Simulation summary

HSE06 on r2SCAN geometries run on amorphous oxide with a metal composition of In:Ga:Zn = 1:1:4, Ga atom (bonded to 4 O; 2.97 Å from the defect) at an O vacancy (charge +2; the missing O was bonded to 2 Ga and 1 Zn; nearest metals Zn at 2.6 Å, Ga at 3.0 Å, Zn at 3.1 Å, Ga at 3.1 Å and In at 3.1 Å) (remark: such values missed their lab check; a learned potential made the glass; includes a lasting rearrangement of the glass) finished: ⁷¹Ga quadrupole coupling constant (C_Q) = 20.1 MHz